{"formula": "In(TeO3)F", "sg": "P21/c", "xc": "r2SCAN+rVV10 shifted to the HSE06 gap", "refractive index at 589 nm in a direction 18° from the a axis": 1.88, "refractive index along the b axis at 589 nm": 2.01, "principal refractive index at 589 nm (axis inclined 16° to c)": 2.04}
{"formula": "cesium rubidium protactinium selenide Cs₂RbPaSe₄", "sg": "P2/m", "xc": "r2SCAN+rVV10 shifted to the HSE06 gap", "refractive index at 589 nm in a direction 50° from the a axis": 2.17, "refractive index along the b axis at 589 nm": 2.43, "principal refractive index at 589 nm (axis inclined 32° to c)": 2.46}
{"formula": "C₆H₁₈O₈P₂Zn", "sg": "C2/c", "xc": "r2SCAN+rVV10 shifted to the HSE06 gap", "refractive index at 589 nm in a direction 5° from the a axis": 1.55, "refractive index along the b axis at 589 nm": 1.56, "refractive index at 589 nm nearly normal to the ab plane": 1.57}
{"formula": "gold technetium bromide AuTcBr₆", "sg": "C2/m", "xc": "r2SCAN+rVV10 shifted to the HSE06 gap", "principal refractive index at 589 nm (axis inclined 9° to c)": 1.88, "refractive index along the b axis at 589 nm": 2.30, "n(589 nm) nearly ⊥ bc": 3.01}
{"formula": "zinc indium chloride ZnInCl₃", "sg": "Cc", "xc": "r2SCAN+rVV10 shifted to the HSE06 gap", "principal refractive index at 589 nm (axis inclined 3° to c)": 1.95, "refractive index along the b axis at 589 nm": 1.99, "n(589 nm) nearly ⊥ bc": 2.01}
{"formula": "RaSeCl", "sg": "Immm", "xc": "r2SCAN+rVV10 shifted to the HSE06 gap", "na(589 nm)": 1.93, "refractive index along the b axis at 589 nm": 2.15, "index of refraction along c at a wavelength of 589 nm": 1.91}
{"formula": "cesium sodium thallium arsenide CsNaTlAs", "sg": "Imm2", "xc": "r2SCAN shifted to the HSE06 gap + spin-orbit coupling", "na(589 nm)": 3.60, "refractive index along the b axis at 589 nm": 2.61, "index of refraction along c at a wavelength of 589 nm": 2.41}
{"formula": "rubidium palladium platinum oxide Rb₂Pd₃PtO₆", "sg": "R-3m", "xc": "r2SCAN shifted to the HSE06 gap", "ordinary-ray index of refraction at a wavelength of 589 nm": 2.39, "index of refraction along c at a wavelength of 589 nm": 1.95}
{"formula": "CeNbO4Cl", "sg": "C2/m", "xc": "r2SCAN shifted to the HSE06 gap", "refractive index along the b axis at 589 nm": 2.16, "refractive index at 589 nm nearly normal to the ab plane": 2.28, "refractive index at 589 nm in a direction 9° from the a axis": 2.37}
{"formula": "CsNpNbO6", "sg": "Imma", "xc": "r2SCAN shifted to the HSE06 gap", "na(589 nm)": 2.24, "refractive index along the b axis at 589 nm": 2.19, "index of refraction along c at a wavelength of 589 nm": 2.19}
{"formula": "BaBiIO₆", "sg": "P312", "xc": "r2SCAN shifted to the HSE06 gap + spin-orbit coupling", "ordinary-ray index of refraction at a wavelength of 589 nm": 2.09, "index of refraction along c at a wavelength of 589 nm": 1.92}
{"formula": "BiGaSe3", "sg": "P21/m", "xc": "r2SCAN shifted to the HSE06 gap + spin-orbit coupling", "refractive index along the b axis at 589 nm": 3.18, "principal refractive index at 589 nm (axis inclined 13° to c)": 3.20, "refractive index at 589 nm in a direction 14° from the a axis": 3.87}